DFT results

| formula | space group | system | functional | remark | result |
|---|---|---|---|---|---|
| Pt₂Co₃Ni₂Al₇ | P2/m | - | DFT-PBEsol | - | shortest center-to-vertex distance in the Pt coordination polyhedron 2.600 Å; longest center-to-vertex distance in the Pt coordination polyhedron 2.940 Å |
| PtZrSe₃Te | Pm | - | r2SCAN+rVV10 | - | shortest center-to-vertex distance in the Pt coordination polyhedron 2.531 Å; longest center-to-vertex distance in the Pt coordination polyhedron 2.697 Å |
| PtLi8 | I4/mmm | -3.6% biaxial strain in the (001) plane, other dimensions held | DFT-r2SCAN | doubtful | shortest center-to-vertex distance in the Pt coordination polyhedron 2.623 Å |
| MnPd4Pt | C2/m | - | DFT-PBEsol | - | shortest center-to-vertex distance in the Pt coordination polyhedron 2.729 Å; longest center-to-vertex distance in the Pt coordination polyhedron 2.742 Å |
| SnPtS₂Te₂ | P2/m | - | rev-vdW-DF2 | - | shortest center-to-vertex distance in the Pt coordination polyhedron 2.414 Å; longest center-to-vertex distance in the Pt coordination polyhedron 2.713 Å |
| Sc8Pt4Cu2ZnCd | P2/m | - | DFT-r2SCAN | - | shortest center-to-vertex distance in the Pt coordination polyhedron 2.781 Å; longest center-to-vertex distance in the Pt coordination polyhedron 3.329 Å |